Computed values

compound, theory, remark, result
K2PdCl4 (201)/CsGeI3 (11-20) heterointerface, r²SCAN+rVV10 with HSE06 band edges, -, valence band offset E_v(K2PdCl4) − E_v(CsGeI3) -2.07 eV; conduction band offset E_c(K2PdCl4) − E_c(CsGeI3) -0.0855 eV
"tetragonal ZrO2 (100)/Ba4Sb2O (001) heterointerface, lattice match 2", r²SCAN+rVV10 with HSE06 band edges, -, valence band offset E_v(ZrO2) − E_v(Ba4Sb2O) -4.21 eV; conduction band offset E_c(ZrO2) − E_c(Ba4Sb2O) 0.524 eV
CaF2 (110)/La2Hf2O7 (110) heterointerface, r²SCAN+rVV10 with HSE06 band edges, -, valence band offset E_v(CaF2) − E_v(La2Hf2O7) -2.38 eV; conduction band offset E_c(CaF2) − E_c(La2Hf2O7) 1.21 eV
tetragonal BaTiO3 (100)/AgScO2 (01-12) heterointerface, r²SCAN+rVV10 with HSE06 band edges, -, valence band offset E_v(BaTiO3) − E_v(AgScO2) -1.10 eV; conduction band offset E_c(BaTiO3) − E_c(AgScO2) -1.34 eV
Sr2PdO3 (001)/Ag3PSe4 (010) heterointerface, r²SCAN+rVV10 with HSE06 band edges, -, valence band offset E_v(Sr2PdO3) − E_v(Ag3PSe4) 0.480 eV; conduction band offset E_c(Sr2PdO3) − E_c(Ag3PSe4) 1.18 eV
"HfS2 (0001)/AlNbO4 (110) heterointerface, lattice match 2", r²SCAN+rVV10 with HSE06 band edges, -, valence band offset E_v(HfS2) − E_v(AlNbO4) 1.27 eV; conduction band offset E_c(HfS2) − E_c(AlNbO4) -2.00 eV
"TeO2 (101)/YOF (0001) heterointerface, lattice match 3", r²SCAN+rVV10 with HSE06 band edges, -, valence band offset E_v(TeO2) − E_v(YOF) 0.614 eV; conduction band offset E_c(TeO2) − E_c(YOF) -1.92 eV
Bi2Se3 (0001)/MgTi2O5 (001) heterointerface, r²SCAN+rVV10 with HSE06 band edges, -, valence band offset E_v(Bi2Se3) − E_v(MgTi2O5) 0.431 eV; conduction band offset E_c(Bi2Se3) − E_c(MgTi2O5) -3.80 eV
P21/m HfSe3(001) on R-3m Bi2Te3(0001), r²SCAN+rVV10 with HSE06 band edges, -, valence band offset E_v(HfSe3) − E_v(Bi2Te3) -0.419 eV; conduction band offset E_c(HfSe3) − E_c(Bi2Te3) 0.146 eV
BaO (100)/Ca2SnO4 (010) heterointerface, r²SCAN+rVV10 with HSE06 band edges, -, valence band offset E_v(BaO) − E_v(Ca2SnO4) 1.26 eV; conduction band offset E_c(BaO) − E_c(Ca2SnO4) 0.0104 eV
SrMnO3 (100)/SrO2 (001) heterointerface, r²SCAN+rVV10 with HSE06 band edges, -, valence band offset E_v(SrMnO3) − E_v(SrO2) -0.634 eV; conduction band offset E_c(SrMnO3) − E_c(SrO2) -3.39 eV
RbHgF3 (110)/hexagonal MoTe2 (0001) heterointerface, r²SCAN+rVV10 with HSE06 band edges, -, valence band offset E_v(RbHgF3) − E_v(MoTe2) -1.68 eV; conduction band offset E_c(RbHgF3) − E_c(MoTe2) -0.666 eV
"Pbcn CaNb2O6(100) on Fd-3m Si(110), fit 2", r²SCAN+rVV10 with HSE06 band edges, -, valence band offset E_v(CaNb2O6) − E_v(Si) -1.11 eV; conduction band offset E_c(CaNb2O6) − E_c(Si) 3.05 eV
R-3c AlF3(0001) on P-3m1 BaMg2Bi2(0001), r²SCAN+rVV10 with HSE06 band edges, -, valence band offset E_v(AlF3) − E_v(BaMg2Bi2) -8.73 eV; conduction band offset E_c(AlF3) − E_c(BaMg2Bi2) 1.45 eV
Pmc21 AlInN2(100) [wurtzite (11-20)] on P-3m1 Pr2O2Se(01-11), r²SCAN+rVV10 with HSE06 band edges, 4f levels left out, valence band offset E_v(AlInN2) − E_v(Pr2O2Se) -0.846 eV; conduction band offset E_c(AlInN2) − E_c(Pr2O2Se) -1.33 eV
"Ge (100)/Li3Sb (100) heterointerface, lattice match 3", r²SCAN+rVV10 with HSE06 band edges, -, valence band offset E_v(Ge) − E_v(Li3Sb) 0.0531 eV; conduction band offset E_c(Ge) − E_c(Li3Sb) -0.304 eV
CeO2 (111)/BP (111)B heterointerface, r²SCAN+rVV10 with HSE06 band edges, -, valence band offset E_v(CeO2) − E_v(BP) -2.70 eV; conduction band offset E_c(CeO2) − E_c(BP) -1.17 eV
Ibam Ba2ZnAs2(110) on I-42d CuPN2(110), r²SCAN+rVV10 with HSE06 band edges, -, valence band offset E_v(Ba2ZnAs2) − E_v(CuPN2) 1.01 eV; conduction band offset E_c(Ba2ZnAs2) − E_c(CuPN2) -1.16 eV
Ba3SiO5 (112)/ZnTiO3 (10-14) heterointerface, r²SCAN+rVV10 with HSE06 band edges, -, valence band offset E_v(Ba3SiO5) − E_v(ZnTiO3) 3.41 eV; conduction band offset E_c(Ba3SiO5) − E_c(ZnTiO3) 3.58 eV
"Si (100)/AgInTe2 (110) heterointerface, lattice match 2", r²SCAN+rVV10 with HSE06 band edges, -, valence band offset E_v(Si) − E_v(AgInTe2) 0.189 eV; conduction band offset E_c(Si) − E_c(AgInTe2) 0.507 eV
R3m BaTiO3(11-20) on R-3m CaCN2(11-20), r²SCAN+rVV10 with HSE06 band edges, -, valence band offset E_v(BaTiO3) − E_v(CaCN2) -1.20 eV; conduction band offset E_c(BaTiO3) − E_c(CaCN2) -2.39 eV
"P-4m2 InGaAs2(100) [zincblende (110)] on P4/nmm LaOBr(001), fit 2", r²SCAN+rVV10 with HSE06 band edges, -, valence band offset E_v(InGaAs2) − E_v(LaOBr) 2.92 eV; conduction band offset E_c(InGaAs2) − E_c(LaOBr) -1.55 eV
"P-3m1 Cs2PtC2(10-10) on Cmcm Ta3N5(001), fit 2", r²SCAN+rVV10 with HSE06 band edges, -, valence band offset E_v(Cs2PtC2) − E_v(Ta3N5) 0.572 eV; conduction band offset E_c(Cs2PtC2) − E_c(Ta3N5) -0.149 eV
InSb (111)A/Ca2Ge (001) heterointerface, r²SCAN+rVV10 with HSE06 band edges, -, valence band offset E_v(InSb) − E_v(Ca2Ge) -0.256 eV; conduction band offset E_c(InSb) − E_c(Ca2Ge) -0.862 eV
SrMnO3 (111)/PtF4 (010) heterointerface, r²SCAN+rVV10 with HSE06 band edges, -, valence band offset E_v(SrMnO3) − E_v(PtF4) 0.224 eV; conduction band offset E_c(SrMnO3) − E_c(PtF4) -1.13 eV
Ca3BiN (110)/GaAs (110) heterointerface, r²SCAN+rVV10 with HSE06 band edges, -, valence band offset E_v(Ca3BiN) − E_v(GaAs) 1.40 eV; conduction band offset E_c(Ca3BiN) − E_c(GaAs) 0.806 eV
K3As (0001)/GaPO4 (0001) heterointerface, r²SCAN+rVV10 with HSE06 band edges, -, valence band offset E_v(K3As) − E_v(GaPO4) 3.97 eV; conduction band offset E_c(K3As) − E_c(GaPO4) -2.01 eV
Sc4C3 (100)/MgS (100) heterointerface, r²SCAN+rVV10 with HSE06 band edges, -, valence band offset E_v(Sc4C3) − E_v(MgS) 2.75 eV; conduction band offset E_c(Sc4C3) − E_c(MgS) -0.112 eV
HfSe3 (001)/YNbO4 (010) heterointerface, r²SCAN+rVV10 with HSE06 band edges, -, valence band offset E_v(HfSe3) − E_v(YNbO4) 2.52 eV; conduction band offset E_c(HfSe3) − E_c(YNbO4) -1.83 eV
F-43m ThNiSn(110) on P42/mnm SnO2(100), r²SCAN+rVV10 with HSE06 band edges, -, valence band offset E_v(ThNiSn) − E_v(SnO2) 2.99 eV; conduction band offset E_c(ThNiSn) − E_c(SnO2) 0.371 eV
P-3m1 BaMg2Bi2(0001) on F-43m InP(111)B, r²SCAN+rVV10 with HSE06 band edges, -, valence band offset E_v(BaMg2Bi2) − E_v(InP) 0.457 eV; conduction band offset E_c(BaMg2Bi2) − E_c(InP) -0.355 eV
GdTaO4 (010)/hexagonal CdSe (11-20) heterointerface, r²SCAN+rVV10 with HSE06 band edges, 4f levels left out, valence band offset E_v(GdTaO4) − E_v(CdSe) -2.55 eV; conduction band offset E_c(GdTaO4) − E_c(CdSe) 1.60 eV